According to rev-vdW-DF2, the reaction CuI* + Al* → AlI* + Cu* on Al-terminated θ-CuAl2(001) precovered with 15.7 Al per nm² (1.46 nm² cell) (remark: this method missed its lab check on clean surfaces' barriers; the surface itself rearranges; it may split as it lands; the barrier may be too low, as DFT didn't follow the whole path; DFT didn't follow the whole path) has a ΔE‡ from the separately adsorbed reactants of 0.37 eV.
According to r2SCAN molecular dynamics, the recoil ejection of TiO from the surface of initially bare TiN(100), then modified (N replaced by 2 O: 5.6 per nm²) (kick along the outward normal to the group TiO as a whole with ligands that it shared with its neighbours, which has 3 Ti-N, 2 Ti-O and 1 O-Ti bonds to the surface and whose Ti lies 1.77 Å below the highest atom, 0.71 nm² cell at 0 K, one trajectory after a recoil of 13.95 eV) has a magnetic moment enclosed by the atom-centred spheres of the TiO at a simulation time of 8.33 fs of 0.00 μ_B, a magnetic moment enclosed by the atom-centred spheres of the TiO at a simulation time of 17.35 fs of 0.79 μ_B, a magnetic moment enclosed by the atom-centred spheres of the TiO at a simulation time of 27.28 fs of 1.09 μ_B, a magnetic moment enclosed by the atom-centred spheres of the TiO at a simulation time of 38.16 fs of 1.23 μ_B, a magnetic moment enclosed by the atom-centred spheres of the TiO at a simulation time of 49.65 fs of 1.20 μ_B and a magnetic moment enclosed by the atom-centred spheres of the TiO at a simulation time of 62.89 fs of 1.22 μ_B.